Ba3Cd3Pd in C2/m; r2SCAN; compression modulus 26 GPa
Pb31Se32V in Pm-3m; r2SCAN+rVV10; heat of formation -0.7 eV per atom
Hf2Ir3Si4 in Cmce; r2SCAN; volume per atom 15 Å³ per atom
Ga4Mn in Im-3m, (110) slab; r2SCAN (remark: on (110), O next to Ga, H to Ga and Mn); activation barrier E_a for H2O(ads) dissociation calculated with the r2SCAN functional 0.82 eV; E_a(H2O(g) dissociative adsorption, r2SCAN) 0.47 eV; energy of the H2O dissociation transition state with the r2SCAN functional 0.47 eV
tetragonal DyNbO4, neutral Vac_{O} center, at the O-rich extreme; r2SCAN; E_form 6.3 eV
8H-SiC in P63mc; r2SCAN+rVV10; rigidity modulus 203 GPa; elastic modulus 470 GPa; vs expt.: SiC (phase not stated): shear modulus = 165 GPa; SiC (α, P63mc): Young's modulus = 414 GPa (ceramic)
MnN2O6 in Pa-3; r2SCAN; compression modulus 35 GPa
Ba16HfO48Ti3Zr12 in I4mm; r2SCANh; bandgap calculated with spin–orbit coupling (SOC) 4.01 eV; mass density 6.34 g/cm^3; formation energy with respect to competing phases 7 meV/atom
As2Ge2Te5 in P-3m1; r2SCAN+D4; heat of formation 0.0 eV per atom
Mg2Mn3O8 in C2/m; r2SCAN; compression modulus 155 GPa
Ga12MgY4 in Im-3m; r2SCAN; rigidity modulus 36 GPa; elastic modulus 92 GPa
Au3CaGa3 in P2_1/m, B_{i} center; r2SCAN; volume change on inserting one B atom 10.1 Å³; net cell magnetic moment change ΔM for one added B atom 0.00 μ_B